DFT results

* Cd2TiSnO6 (R3): BLYP transverse speed of sound in a polycrystal 2.663 km/s, elastic Debye temperature 375.4 K
* Na4MgZnSi2O8 (P1): MACE-MPA-0 (machine-learned potential) transverse speed of sound in a polycrystal 3.499 km/s, elastic Debye temperature 492.1 K
* C4Si3W (P-43m): PET-OMat-S (machine-learned potential) transverse speed of sound in a polycrystal 4.138 km/s, elastic Debye temperature 611.9 K
* CoGe3Pd2Ti3 (Amm2): SevenNet-0 (machine-learned potential) transverse speed of sound in a polycrystal 2.087 km/s, elastic Debye temperature 283.5 K
* Ba4O12PbSnZr2 (I4/mmm): MACE-MPA-0 (machine-learned potential) transverse speed of sound in a polycrystal 3.314 km/s, elastic Debye temperature 440.2 K
* Sn4S5TeSe2 (Cm): PBE transverse speed of sound in a polycrystal 2.044 km/s, elastic Debye temperature 225.9 K
* BaCa15Sr2 (C2/m): MACE-MPA-0 (machine-learned potential) transverse speed of sound in a polycrystal 1.957 km/s, elastic Debye temperature 183.3 K
* Zn3CdTeSe2S (Cm): PET-OMAD-S (machine-learned potential) transverse speed of sound in a polycrystal 2.082 km/s, elastic Debye temperature 239.9 K
* GeInO7ScSi (P1): MACE-MPA-0 (machine-learned potential) transverse speed of sound in a polycrystal 3.507 km/s, elastic Debye temperature 501.9 K
* ordered RbBSe2.25S0.75 (P1): PET-MAD-S 1.6+D3(BJ) (machine-learned potential) transverse speed of sound in a polycrystal 1.530 km/s, elastic Debye temperature 173.7 K
* Sc3InGa2N6 (C2/m): PET-OMAD-S (machine-learned potential) transverse speed of sound in a polycrystal 4.016 km/s, elastic Debye temperature 602.2 K
* LiMgO6Os2 (R32): PBE transverse speed of sound in a polycrystal 2.995 km/s, elastic Debye temperature 457.0 K
* ordered ZnSn0.5Ge0.5O3 (R3): SevenNet-0 (machine-learned potential) transverse speed of sound in a polycrystal 2.171 km/s, elastic Debye temperature 328.1 K
* Ag3Pd (Pm-3m): PBE transverse speed of sound in a polycrystal 1.800 km/s, elastic Debye temperature 233.5 K
* ordered PdSi0.75Ge0.25 (R3): PET-OMAD-S (machine-learned potential) transverse speed of sound in a polycrystal 1.625 km/s, elastic Debye temperature 226.7 K
* Hg2Zn2Se2TeS (R3m): LDA (remark: doubtful: the k-mesh, or the interpolation on it, may be too coarse) transverse speed of sound in a polycrystal 1.260 km/s, elastic Debye temperature 145.6 K